Q: What does transition-state theory on optB88-vdW//r2SCAN+rVV10 (no better than guessing on published processes) give for the initial uptake of HfCl4 after the inhibitor aniline (100 Pa; a layer with a one-molecule gap in each cell wherever it stays) on bare C54-TiSi2(001) versus amorphous SiO2 with 4.1 OH per nm² (precursor at 10 Pa) (remark: r2SCAN+rVV10 missed its lab check on sticking probabilities; first steps on ideal surfaces, not a film's selectivity; one patch of a glass that a learned potential made; the limits are for a further step that takes 1 s or no time; the slab has a lower form; this approach missed its lab check on selectivity; uptake on TiSi2(001) is rough)?
A: The log₁₀ of uptake rate on TiSi₂(001) over SiO₂ (lower limit, 150 °C) is -12.6, the log₁₀ of uptake rate on TiSi₂(001) over SiO₂ (lower limit, 250 °C) is -13.6, the log₁₀ of uptake rate on TiSi₂(001) over SiO₂ (lower limit, 350 °C) is -14.2, the upper limit of log10 of the uptake rate on TiSi₂(001) over that on SiO₂ at 150 °C is -2.8, the upper limit of log10 of the uptake rate on TiSi₂(001) over that on SiO₂ at 250 °C is -3.2 and the upper limit of log10 of the uptake rate on TiSi₂(001) over that on SiO₂ at 350 °C is -3.3.